Computed values

When the C interstitial at the Σ5 (210)[001] symmetric tilt GB of L12 Al$_3$Sc (solute concentration per unit boundary area: 2.68 nm⁻²) is calculated with r2SCAN, the min. C-Al interatomic distance, d$_{min}$ is 2.01 Å, the min. C-Sc interatomic distance, d$_{min}$ is 2.25 Å and the expansion normal to the boundary relative to the clean boundary is 0.07 Å.
When C trapped at a vacancy of Pt in PtAl2 (Fm-3m) (C next to 8 Al) is calculated with r2SCAN, the closest C-Al contact is 2.42 Å and the off-centre distance of carbon from the closest ideal platinum site (vacated) is 0.00 Å.